First-principles data

[r²SCAN] Ba3Lu4O9 (space group R3): k²_max (thickness-shear mode) = 0.6 %, thin-film piezo coefficient e31f (max.) = 0.41 C m⁻², maximum energy harvesting figure of merit = 1.0 GPa
[r²SCAN] RhAuS₂ (space group R3̄m, no. 166): one-dimensional rms displacement of Au atoms at 298 K = 0.127 Å, one-dimensional rms displacement of Rh atoms at 298 K = 0.066 Å, one-dimensional rms displacement of S atoms at 298 K = 0.075 Å
[r2SCAN+rVV10] Sr₃TeS₂ (space group P3̄m1, no. 164), at 300 kelvin: phononic part of the thermal conductivity = 4.7 W m⁻¹ K⁻¹, isotopically pure κ_ph = 4.7 W m⁻¹ K⁻¹, lattice thermal conductivity κ_L for 100 nm grains = 3.2 W m⁻¹ K⁻¹, phonon thermal diffusivity = 3.6 mm²/s, heat capacity at constant volume (C_v) = 1.31 MJ/(m³ K), heat-capacity-weighted anharmonic phonon linewidth as a percentage of frequency = 1.3
[r²SCAN] AgBS₂ (space group R3c, no. 161): first moment of the normalized silver partial phonon density of states = 68 1/cm, first moment of the normalized boron partial phonon density of states = 648 1/cm, first moment of the normalized sulfur partial phonon density of states = 274 1/cm
[r2SCAN+U] Fe₂ZnF₆ (space group P4₂/mnm, no. 136), at 300 kelvin: phononic part of the thermal conductivity = 7.0 W m⁻¹ K⁻¹, isotopically pure κ_ph = 7.0 W m⁻¹ K⁻¹, lattice thermal conductivity κ_L for 100 nm grains = 5.4 W m⁻¹ K⁻¹, phonon thermal diffusivity = 2.3 mm²/s, heat capacity at constant volume (C_v) = 2.99 MJ/(m³ K), heat-capacity-weighted anharmonic phonon linewidth as a percentage of frequency = 3.0
[r2SCAN + SOC] SnAl₂O₄ (space group Ama2, no. 40), electrons: S (900 K, doping 1e+18 cm⁻³) = -721 μV/K, S (900 K, doping 1e+19 cm⁻³) = -522 μV/K, S (900 K, doping 1e+20 cm⁻³) = -325 μV/K, S (900 K, doping 1e+21 cm⁻³) = -135 μV/K
[r²SCAN] AlCrS3 (space group Pnma): first moment of the normalized aluminum partial phonon density of states = 335 1/cm, first moment of the normalized chromium partial phonon density of states = 232 1/cm, first moment of the normalized sulfur partial phonon density of states = 269 1/cm
[r2SCAN+rVV10] In₄Se₃S₂ (space group C2/m, no. 12), at 300 kelvin: median group velocity of heat-carrying phonons along the direction of lowest thermal conductivity = 1.2 km s⁻¹, median lifetime of the phonons responsible for heat conduction along the hardest heat-flow direction = 8.6 ps
[r²SCAN] Cu₂Na₂TeO₆ (space group C2/m, no. 12), at 300 kelvin: phononic part of the thermal conductivity = 6.8 W m⁻¹ K⁻¹, isotopically pure κ_ph = 6.9 W m⁻¹ K⁻¹, lattice thermal conductivity κ_L for 100 nm grains = 4.7 W m⁻¹ K⁻¹, phonon thermal diffusivity = 2.6 mm²/s, heat capacity at constant volume (C_v) = 2.65 MJ/(m³ K), heat-capacity-weighted anharmonic phonon linewidth as a percentage of frequency = 1.8
[r2SCAN+rVV10] AsSeI (space group P2₁/c, no. 14), at 300 kelvin: median velocity of phonons carrying heat along the best-conducting direction = 1.2 km s⁻¹, median τ_ph (heat carriers, highest-κ direction) = 6.9 ps
[r²SCAN] BiAgOF₂ (space group Cmcm, no. 63): ε_∞ = 4.21, ionic contribution to the dielectric constant = 19.1, n = 2.05, Δn = 0.183, electronic zero-frequency reflectivity R(0) = 0.119, optical polarizability = 9.52 Å³ per formula unit
[r2SCAN+rVV10] AlSbSe₄ (space group C2/m, no. 12), at 300 kelvin: cubic force at classical thermal amplitudes (% of harmonic) = 18, four-phonon share of heat-carrying phonon scattering in per cent = 5, percentage contribution of tunneling to thermal conductivity = 1